Calculated properties

- Rh + I dissociation channel of the isolated RhI molecule: PBE0-D3(BJ)//ωB97X-D3(BJ) (remark: not checked against measurements; includes a large, rough spin-orbit shift; a ground state's spin is unsure; an atom's spin-orbit lowering may be too small) bond dissociation energy at 0 K 2.66 eV
- the gas-phase dissociation ZrF(OH)3 → ZrF(OH)2 + OH: PBE0-D3(BJ)//ωB97X-D3(BJ) (remark: not checked against measurements) bond dissociation energy at 0 K 5.28 eV
- the gas-phase dissociation InMe2(GeH3) → InMe(GeH3) + CH3: PBE0-D3(BJ)//ωB97X-D3(BJ) (remark: not checked against measurements) bond dissociation energy at 0 K 2.56 eV
- gas-phase dissociation Rh(Me-amd)(C2H4) → Rh(Me-amd) + C2H4, Me-amd: N,N'-dimethylacetamidinato: r2SCAN-D4//ωB97X-D3(BJ) (remark: not checked against measurements; a ground state's spin is unsure) bond dissociation energy at 0 K 2.26 eV